First-principles data

Crystal, Space group, Case, Method, Remark, Result
tetragonal Cd2HgZnS4, "P-4m2, #115", -, GGA-PBEsol, -, formation energy -0.56 eV/atom
hexagonal Ti6HfAl, "P-6m2, #187", "+1% (0001) biaxial strain, out-of-plane dimension fixed", GGA-PBEsol, without LO-TO splitting, highest zone-center phonon frequency 274 cm-1
tetragonal Ga4Al2P3As3, "P-4m2, #115", +3% uniaxial deformation along [100], r²SCAN, -, volume 21.9 Å³/atom
tetragonal Al5P2As3, "I-4m2, #119", "+2% (110) biaxial strain, out-of-plane dimension fixed", r²SCAN, without LO-TO splitting, highest zone-center phonon frequency 434 cm-1
AgInC4N4, P-43m, at 1.5 GPa, GGA-PBEsol, without LO-TO splitting, highest zone-center phonon frequency 2277 cm-1
rhombohedral ScFBrI, "R3m, #160", -, vdW-DF-C09, -, formation energy -2.80 eV/atom
monoclinic YSc2AlN4, "Pm, #6", -, rMS-RPBEl, -, mean electron effective mass 0.70 m_e
trigonal Ba2ZnAu, "P3m1, #156", -, HSE, doubtful: it includes the strain energy of another functional's geometry, formation energy -0.30 eV/atom
tetragonal K2CdSnS4, "I-42m, #121", under an applied pressure of 3 GPa, r²SCAN, -, change in volume -8.783 %
trigonal Sc2InN3, "P-3m1, #164", -2.4% equibiaxial strain in (0001), r²SCAN, -, lattice constant a 3.162 Å; lattice constant c 7.931 Å; density 5.967 g/cm³; mean distance to the nearest neighbour 2.238 Å; shortest distance from Sc to its first shell of neighbours 2.222 Å; longest distance from Sc to its first shell of neighbours 2.248 Å
tetragonal zinc aluminum selenide, "I-42m, #121", +2% equibiaxial strain in (110), HISS, -, lowest optical phonon at the zone centre (negative if imaginary) 94.46 cm⁻¹
orthorhombic SrYAgSSe2, "Cmcm, #63", -, GGA-PBEsol, -, static dielectric constant 17.2